First-principles data

| formula | case | theory | remark | result |
|---|---|---|---|---|
| pair of neutral He and Au atoms in vacuum | lowest state found, impact parameter b = 0, vs. E<sub>cm</sub> | scalar-relativistic r2SCAN | not checked against measurements | internuclear separation at closest approach for E = 1000 eV 0.3054 angstrom; internuclear separation at closest approach for E = 3000 eV 0.1864 angstrom |
| pair of neutral Ar and Pt atoms in vacuum | lowest state found, impact parameter b = 0, vs. E<sub>cm</sub> | scalar-relativistic r2SCAN | not checked against measurements | internuclear separation at closest approach for E = 300 eV 0.846 angstrom; internuclear separation at closest approach for E = 1000 eV 0.614 angstrom; internuclear separation at closest approach for E = 3000 eV 0.4326 angstrom |
| an isolated pair of neutral Kr and Ru atoms | lowest electronic state found, head-on collision, by centre-of-mass energy | scalar-relativistic Hartree-Fock | not checked against measurements | internuclear separation at closest approach for E = 1000 eV 0.648 angstrom; internuclear separation at closest approach for E = 3000 eV 0.4643 angstrom |
| an isolated pair of neutral Kr and In atoms | lowest electronic state found, head-on collision, by centre-of-mass energy | scalar-relativistic PBE0 | not checked against measurements | internuclear separation at closest approach for E = 1000 eV 0.676 angstrom; internuclear separation at closest approach for E = 3000 eV 0.4758 angstrom |
| pair of neutral Ag and Pb atoms in vacuum | lowest state found, impact parameter b = 0, vs. E<sub>cm</sub> | scalar-relativistic PBE0 | not checked against measurements; lacks spin-orbit coupling, which matters here | internuclear separation at closest approach for E = 1 eV 2.100 angstrom; internuclear separation at closest approach for E = 3 eV 1.985 angstrom; internuclear separation at closest approach for E = 10 eV 1.784 angstrom; internuclear separation at closest approach for E = 30 eV 1.552 angstrom; internuclear separation at closest approach for E = 100 eV 1.278 angstrom |
| an isolated pair of neutral Cr and Br atoms | lowest electronic state found, head-on collision, by centre-of-mass energy | scalar-relativistic LDA | not checked against measurements | internuclear separation at closest approach for E = 1 eV 1.702 angstrom; internuclear separation at closest approach for E = 3 eV 1.638 angstrom; internuclear separation at closest approach for E = 10 eV 1.491 angstrom; internuclear separation at closest approach for E = 30 eV 1.285 angstrom; internuclear separation at closest approach for E = 100 eV 1.023 angstrom; internuclear separation at closest approach for E = 300 eV 0.793 angstrom |
| pair of neutral Y and W atoms in vacuum | lowest state found, impact parameter b = 0, vs. E<sub>cm</sub> | scalar-relativistic LDA | not checked against measurements; lacks spin-orbit coupling, which matters here | internuclear separation at closest approach for E = 1 eV 1.759 angstrom; internuclear separation at closest approach for E = 3 eV 1.702 angstrom; internuclear separation at closest approach for E = 10 eV 1.576 angstrom; internuclear separation at closest approach for E = 30 eV 1.400 angstrom; internuclear separation at closest approach for E = 100 eV 1.162 angstrom |
| pair of neutral O and Xe atoms in vacuum | lowest state found, impact parameter b = 0, vs. E<sub>cm</sub> | scalar-relativistic CCSD(T) | not checked against measurements | internuclear separation at closest approach for E = 1000 eV 0.4765 angstrom; internuclear separation at closest approach for E = 3000 eV 0.3094 angstrom |
| pair of neutral Na and Cr atoms in vacuum | lowest state found, impact parameter b = 0, vs. E<sub>cm</sub> | scalar-relativistic MP2 | not checked against measurements; less sure, as one determinant describes the pair poorly | internuclear separation at closest approach for E = 1 eV 2.023 angstrom |
| pair of neutral Li and Ni atoms in vacuum | lowest state found, impact parameter b = 0, vs. E<sub>cm</sub> | scalar-relativistic CCSD(T) | not checked against measurements | internuclear separation at closest approach for E = 1 eV 1.445 angstrom; internuclear separation at closest approach for E = 30 eV 0.822 angstrom; internuclear separation at closest approach for E = 100 eV 0.606 angstrom; internuclear separation at closest approach for E = 300 eV 0.4171 angstrom; internuclear separation at closest approach for E = 1000 eV 0.2611 angstrom; internuclear separation at closest approach for E = 3000 eV 0.1532 angstrom |
| isolated neutral Bi–Bi diatomic system | lowest state found, impact parameter b = 0, vs. E<sub>cm</sub> | scalar-relativistic ωB97M-V | not checked against measurements; lacks spin-orbit coupling, which matters here | internuclear separation at closest approach for E = 1 eV 2.145 angstrom; internuclear separation at closest approach for E = 3 eV 2.057 angstrom; internuclear separation at closest approach for E = 10 eV 1.876 angstrom; internuclear separation at closest approach for E = 30 eV 1.644 angstrom; internuclear separation at closest approach for E = 100 eV 1.357 angstrom |
| pair of neutral Li and Re atoms in vacuum | lowest state found, impact parameter b = 0, vs. E<sub>cm</sub> | scalar-relativistic ωB97M-V | not checked against measurements; lacks spin-orbit coupling, which matters here | internuclear separation at closest approach for E = 1 eV 1.849 angstrom; internuclear separation at closest approach for E = 3 eV 1.615 angstrom; internuclear separation at closest approach for E = 10 eV 1.249 angstrom; internuclear separation at closest approach for E = 30 eV 0.993 angstrom; internuclear separation at closest approach for E = 100 eV 0.742 angstrom |